Calculated properties

Within DFT-r2SCAN, Ti₃AlC₄ (Pm3̄m, #221) is found to have a permittivity at 633 nm (ε1) of 1.3 and a permittivity at 633 nm (ε2) of 16.